Simulation summary

Formula  Symmetry  Case  Method  out-of-plane strain ε$_{⊥}$ for the (001) orientation [%]
LaHg$_{3}$Al  #107  biaxially strained by -1% in the (001) plane  r2SCAN  1.097